Simulation summary

Q: What does r²SCAN give for CuF3 (R-3c)?
A: The maximum magnetic moment on an individual atom is 1.12 μ_B.

Q: What does r²SCAN give for Sr<sub>2</sub>BiTaO<sub>6</sub> (P2<sub>1</sub>/c)?
A: The electron effective mass for density of states calculations is 0.56 m0, the lightest principal electron mass is 0.52 m0, the maximum directional electron effective mass is 0.71 m0, the energy separation to the next conduction band at the CBM is 0.25 eV, the hole density-of-states effective mass is 1.03 m0 and the lowest hole effective mass in any crystal direction is 0.48 m0.

Q: What does r²SCAN+rVV10 give for Na<sub>7</sub>Al<sub>3</sub>O<sub>8</sub> (P-1)?
A: The net magnetization is 0.00 μ_B/atom.

Task: estimate the r²SCAN result for TlSbSe<sub>2</sub> (C2/c).
Answer: electron effective mass for density of states calculations 1.16 m0, lightest principal electron mass 0.24 m0, maximum directional electron effective mass 1.86 m0, energy separation to the next conduction band at the CBM 1.49 eV, hole density-of-states effective mass 1.75 m0 and lowest hole effective mass in any crystal direction 0.26 m0

Task: estimate the r²SCAN, from the optical spectrum result for SrNiSn<sub>3</sub> (I4mm).
Answer: ħω_p (Drude) 4.27 eV

Task: estimate the r²SCAN+rVV10 result for GaPO<sub>4</sub> (I-4) (remark: without LO-TO splitting).
Answer: highest Γ-point phonon frequency 1061 cm-1

Q: What does r²SCAN+rVV10, from the optical spectrum give for CdSb7As (P3m1)?
A: The ħω_p (Drude) is 2.80 eV.

Q: What does HSE give for ordered Na<sub>0.5</sub>Li<sub>0.5</sub>F (R3m)?
A: The calculated VBM–CBM gap is 8.58 eV.

Task: estimate the PBEsol, at 300 K with vibrations result for Zr<sub>3</sub>Nb<sub>6</sub>Ge<sub>2</sub>C<sub>7</sub> (R-3m).
Answer: vibrationally corrected PBEsol equilibrium volume at room temperature 13.04 A^3/atom

Task: estimate the HSE result for CsBi2ClF6 (P-3m1).
Answer: calculated VBM–CBM gap 5.87 eV

Task: estimate the DFT-LDA result for Cs<sub>2</sub>MgMnCl<sub>6</sub> (Fm-3m).
Answer: R(58.4 nm) from TDDFT 13.9 %, R(30.4 nm) from TDDFT 0.35 %, TDDFT absorption depth at 58.4 nm 10.2 nm, TDDFT absorption depth at 30.4 nm 141.9 nm and attenuation length at λ = 30.4 nm normalized to its value at λ = 58.4 nm 13.9

Q: What does r²SCAN give for Ba2YBiO6 (R-3)?
A: The net magnetization is 0.00 μ_B/atom.

Task: estimate the r²SCAN result for AgCO<sub>2</sub> (P2<sub>1</sub>/c).
Answer: high-frequency relative permittivity 3.98

Q: What does HSE give for alpha-CrO(OH) (R3m)?
A: The calculated minimum vertical gap between the valence and conduction bands is 4.91 eV.

Task: estimate the GGA-PBE result for Sr<sub>6</sub>PdPt (P312).
Answer: net magnetization 0.00 μ_B/atom

Q: What does PBEsol, fully quasi-harmonic give for Zr<sub>2</sub>TaCN<sub>2</sub> (I4/mmm)?
A: The mean linear thermal expansion coefficient at room temperature (full QHA, PBEsol) is 6.5 10⁻⁶/K.